Calculations on LaCuO$_3$ (Ama2, orthorhombic) with GGA-PBEsol (remark: without LO-TO splitting) yield a highest zone-center phonon of 651 cm⁻¹.

Calculations on MgAl$_2$Se$_4$ (R-3m, rhombohedral) (at the lattice parameters of MgAl$_2$S$_4$) with rev-vdW-DF2 yield a calculated smallest direct gap of 1.657 eV.

With GGA-PBEsol, we obtain for CdPb2Se3 (P-3m1) a lowest optical phonon at the zone centre (negative if imaginary) of 50.40 cm⁻¹.

Calculations on Li$_4$BaBi$_2$ (R-3m, rhombohedral) with PET-OMAD-S (machine-learned potential) yield a lowest optical phonon at the zone centre (negative if imaginary) of 46.00 cm⁻¹, a mean lattice thermal conductivity at 300 K of 2.294 W/(m K), a lattice thermal conductivity across the c axis at 300 K of 2.662 W/(m K), a lattice thermal conductivity along the c axis at 300 K of 1.558 W/(m K) and a mean lattice thermal conductivity at 300 K with a single isotope of each element of 2.302 W/(m K).

With r²SCAN, we obtain for CaHgI2 (R-3m) (+4.5% biaxial strain in the (11-20) plane) an energy relative to the unstrained cell of 8.135 meV/atom and a mean in-plane stress, positive in tension of 0.607 GPa.

Calculations on ordered CdS$_{0.25}$Se$_{0.25}$Te$_{0.5}$ (P-42m, tetragonal) with r²SCAN (remark: without LO-TO splitting) yield a highest zone-center phonon of 239 cm⁻¹.

With PBEsol+D3(BJ), we obtain for NaSr$_2$O$_6$I (R-3, rhombohedral) a volume of 13.1 Å³ per atom.

With r²SCAN, we obtain for ZnV$_4$GaC$_2$ (P-6m2, hexagonal) a resistivity from phonons at 300 K (in the basal plane) of 30.45 μΩ cm, a resistivity from phonons at 300 K (along c) of 113.4 μΩ cm, an electron-phonon coupling constant λ of 0.317 and an electrons' mean free path at 300 K of 5.235 nm.

Calculations on PtPd (P-6m2, hexagonal) with r²SCAN yield a volume of 15.2 Å³ per atom.

With MACE-MPA-0 (machine-learned potential), we obtain for Zr$_6$Sn$_2$O (P-3m1, trigonal) an elastic constant C44 of 48.83 GPa, a Poisson's ratio (Hill average) of 0.338, a longitudinal speed of sound in a polycrystal of 5.016 km/s, a transverse speed of sound in a polycrystal of 2.483 km/s and an elastic Debye temperature of 305.6 K.

With r²SCAN, we obtain for Sr$_2$H$_3$F (Pn-3m, cubic) a volume of 16.5 Å³ per atom.

Calculations on ordered LiBa$_{0.5}$Ca$_{0.5}$Sb (P-3m1, trigonal) with r²SCAN yield a volume of 28.0 Å³ per atom.